Simulation summary

Q: What does ωB97M-V//r2SCAN+rVV10 give for the reaction Hf(C2H5)2* + F* + Zn(C2H5)2(g) → Hf(C2H5)3* + ZnF(C2H5)(g) at a top Hf atom (originally bonded to already come out onto the surface, 6.3 Å from its site, and has 6 F) on F-terminated m-HfO2(-111) (18.3 F nm⁻²) (on a reconstructed surface, cell area 1.31 nm²) (remark: not checked against measurements; the surface has many rebuilt forms, and lower ones may exist; the surface is metastable, as it has a lower form)?
A: The ligand uptake energy (negative = exothermic) is 1.29 eV.

Q: What does r2SCAN give for the Zr atom adsorbed on Si-terminated C49-ZrSi2(021) (non-reconstructed surface) (remark: this method missed its lab check on pure metals' adatoms; a lower path may exist; a lower form of the defect may exist; uses lower magnetic states in which it wasn't relaxed; another, rearranged cut of this plane is lower; this ideal face wouldn't be stable in equilibrium)?
A: The E_m⊥, migration barrier perpendicular to the [100] direction is 1.75 eV and the Arrhenius activation energy for diffusion (formation + migration) at right angles to [100], stoichiometric material at 300 °C is 3.74 eV.

Task: estimate the r2SCAN result for a substitutional nitrogen impurity (N_O) in amorphous In-Ga-Zn-O of composition In:Ga:Zn = 2:3:1 (at an O site originally bonded to Ga at 1.86 Å, In at 2.05 Å, Ga at 2.23 Å, Fermi level at the conduction band minimum, against ½N2 and ½O2) (remark: a learned potential made the glass; not checked against measurements, and a related check on crystals missed; one site in one model; may include the glass's own relaxation).
Answer: formation energy in charge state +1 5.04 eV and formation energy in charge state -1 3.63 eV

Q: What does r2SCAN give for an O atom (bonded to 4 In; 3.93 Å from the defect) at an O vacancy (charge 0; the missing O was bonded to 3 In; nearest metals In at 1.7 Å, In at 1.8 Å, In at 2.2 Å, In at 3.2 Å and Ga at 3.6 Å) in amorphous indium gallium zinc oxide with an atomic ratio of In:Ga:Zn = 3:1:1 (remark: not checked against measurements; a learned potential made the glass; with the core hole its sign may differ)?
A: The ΔE_B(O 1s, initial state) with respect to the pristine-film O average is 0.02 eV and the ΔE_B(O 1s, initial state) with respect to the same site in the defect-free cell is -0.01 eV.

Task: estimate the PBEsol on HSE06 geometries result for an Au_Si-N_Si pair in diamond cubic elemental silicon (#227) (charge 0, spin 1, about C3v symmetry, nucleus: Si with 4 Si at 2.35 to 2.36 Å, 7.7 Å from the atom with the most spin, mean of 6 alike) (remark: the ground state is unsure; the isotropic part lacks core polarization).
Answer: ²⁹Si isotropic hyperfine coupling constant -3.77 MHz and A_dip(²⁹Si) (A∥ = A_iso + 2A_dip) -1.21 MHz

Task: estimate the rev-vdW-DF2 result for Ir(C2H5)F5(ads) → Ir(C2H4)F5(ads) + H(ads) on the Ir(111) surface (remark: this method missed its lab check; further bonds break past the saddle).
Answer: barrier height from the adsorbed reactant to the transition state 0.90 eV

Task: estimate the r2SCAN result for O-vacancy defect near the interface of an amorphous Al2O3 film on amorphous InGa3Zn2O8 (1.7 Å into the amorphous InGa3Zn2O8 from interface 2, total charge +2, reaction: H in the O vacancy + H on a nearby anion → the vacancy + H2) (remark: one path at one site in one model; may include a change elsewhere in the stack; not checked against measurements).
Answer: reverse barrier 0.87 eV

Q: What does RPBE//rev-vdW-DF2 give for P2 adsorbed on Si-terminated NbSi2(10-12) (remark: the same calculation in rev-vdW-DF2 missed its lab check; the surface itself rearranges)?
A: The formation energy with PH3(g) and H2(g) as reference states is -1.95 eV.

Q: What does transition-state theory on CCSD(T)//PBE0-D3(BJ) with Lindemann falloff give for the gas-phase reaction AlH2(MeCp) → AlH3 + cyclo[C(CH2)CHCHCHCH] (remark: the same calculation in ωB97M-V missed its lab check on main-group rates; the saddle lies below the separated products; a bond opens before this saddle, over an unknown barrier)?
A: The upper-limit log10 k (k in s⁻¹) at 300 °C with 100 Pa of N2 as bath gas is -4.4.

Q: What does optB88-vdW//rev-vdW-DF2 give for the AlH2Cl/W(110) adsorption system (remark: the same calculation in rev-vdW-DF2 missed its lab check; some starts fell apart, so it may be short-lived)?
A: The ΔE_ads (negative for stable adsorption) is -3.26 eV and the formation energy (reference species: Al(s), HCl(g), H2(g)) is -3.65 eV.

Task: estimate the ωB97M-V//ωB97X-D3(BJ) result for the gas-phase dissociation i-C3F7I⁻ → CF3CFICF2 + F⁻ (parent molecule: heptafluoro-2-iodopropane) (remark: not checked against measurements).
Answer: ΔE of dissociation at 0 K 3.65 eV

Task: estimate the RPBE at r2SCAN's lattice result for a C_O-C_O pair in bixbyite indium sesquioxide (charge state +2, C2 symmetry).
Answer: C–C bond length at the defect 1.268 Å

Q: What does PBEsol give for wurtzite-type AlN containing Zr at 6.25% of cation sites and charge-balancing cation vacancies at 2.08% of cation sites ((0001) film, +3% biaxial strain, one Al44Zr3N48 SQS) (remark: the same calculation in r2SCAN+rVV10 missed its lab check)?
A: The ε_∞,⊥ is 4.92 and the extraordinary component of the high-frequency dielectric tensor, E ∥ c is 5.18.

Task: estimate the PBEsol result for Mg segregant at the Ta-terminated Cu(111)/WC-type TaN(0001) coincidence interface (1 solute per 0.66 nm², 4:3 surface unit cell match, twist angle 30°, TaN strain -0.6% and -0.6%) (remark: the same calculation in r2SCAN missed its lab check; an idealized interface, with no sites tried inside the TaN; the conductor would break within itself first).
Answer: Rice-Wang embrittlement energy per solute atom, signed negative for embrittlers and positive for cohesion enhancers, solute ending up on the Cu fracture surface -0.60 eV

Q: What does rev-vdW-DF2 give for ruthenium acetylacetonate Ru(acac)3 on ruthenium (0001) precovered with hydrogen at 5.0 atoms/nm² (1.59 nm² cell, acac: acetylacetonate) (remark: the search may have missed a lower arrangement of the layer)?
A: The net Bader charge of the adsorbate is -1.05 e, the ΔΦ (after minus before adsorption) is -1.44 eV and the maximum harmonic vibrational wavenumber of the adsorbate is 3111 cm-1.

Task: estimate the r2SCAN result for a free-standing [110] nanowire (d = 0.81 nm) of cobalt monosilicide (CoSi) (#198) (Co15Si15 per period, 30 atoms in total) (remark: magnetic here, unlike the bulk, perhaps spuriously).
Answer: density of states at the Fermi level 0.361 states/(eV atom)

Q: What does r2SCAN+rVV10//rev-vdW-DF2 give for the reaction MoHCp(CO)* → MoH(Cp)* + CO* on Mo(110) (remark: the same calculation in rev-vdW-DF2 missed its lab check; only an estimate, as no saddle converged; further bonds break past the saddle)?
A: The barrier height from the adsorbed reactant to the transition state is 0.96 eV.

Q: What does r2SCAN-D4/SMD//B3LYP-D4 give for the aqueous reaction SiF3(N(SiH3)2) + NH2OH → SiF3(ONH2) + SiH3(NHSiH3) (undissociated molecules at 1 mol/L in pure water, no explicit solvent) (remark: checked against only a few measurements)?
A: The Gibbs free energy change for the reaction at 25 °C is -24.9 kJ mol⁻¹.

Q: What does r2SCAN give for AlN (wurtzite), La content 8.33% of cation sites ((0001) film, -1% biaxial strain, one Al44La4N48 SQS) (remark: not checked against measurements)?
A: The static dielectric constant in the c-plane, strain-clamped is 9.30 and the κ_33 (static, fixed strain) is 11.18.

Task: estimate the HSE06 result for C on O's site next to interstitial H in monoclinic ZrO2 (P21/c) (charge 0, spin 1/2, on the O site with 3 Zr at a mean 2.09 Å, about C1 symmetry, nucleus: Zr with 6 O at 2.10 to 2.24 Å, 1 C at 2.21 Å and 1 H at 2.25 Å, 2.21 Å from the atom with the most spin) (remark: this charge is never the stable one; the sign means little, as η is near 1).
Answer: ⁹¹Zr quadrupole coupling constant C_Q 20.0 MHz and asymmetry of the EFG tensor 0.94

Q: What does LDA give for polar orthorhombic HfO2 (Pca2₁) with N on 9.38% of anion sites, charge-compensated by vacancies on 4.69% of O sites (no applied stress or strain, modeled with a Hf32O55N6 cell) (remark: not checked against measurements)?
A: The bulk modulus (Voigt–Reuss–Hill average) is 240 GPa and the Hill shear modulus, G_H is 102 GPa.

Task: estimate the r2SCAN result for ZrRe2 (P63/mmc) (r2SCAN structure).
Answer: ballistic conductance per unit area across the (0001) plane 0.657 ×10¹⁵ S/m², ballistic conductance per unit area across the (10-10) plane 0.613 ×10¹⁵ S/m², ballistic conductance per unit area across the (11-20) plane 0.620 ×10¹⁵ S/m² and ballistic conductance per unit area across the (10-11) plane 0.646 ×10¹⁵ S/m²

Q: What does HSE06 give for migration of the N interstitial in hafnium dioxide (HfO2) (#29) (path: the lowest for long-range travel along one line, charge -3) (remark: depends on the cell's size; a rival form or path lies close; not checked against measurements)?
A: The migration volume (positive if pressure raises the barrier) is -2.8 Å^3, the ∂E_m/∂ε_biax in the (001) plane, tensile strain positive is 149 meV/% and the strain coefficient of the migration energy under uniaxial tension along [100] is 76 meV/%.

Task: estimate the r2SCAN result for an In atom (bonded to 4 O; to 5 O without the defect; 2.32 Å from the defect) at an O vacancy (charge +2; the missing O was bonded to 3 In; nearest metals In at 2.2 Å, In at 2.3 Å, In at 2.3 Å, In at 3.6 Å and In at 3.6 Å) in amorphous In-Ga oxide (In:Ga = 3:1) (remark: not checked against measurements; a learned potential made the glass; without the cell's charged background, about 0.2 eV higher per unit of positive charge; with the core hole its sign may differ).
Answer: ΔE_B(In 1s, initial state) with respect to the pristine-film In average 0.13 eV and ΔE_B(In 1s, initial state) with respect to the same site in the defect-free cell 0.45 eV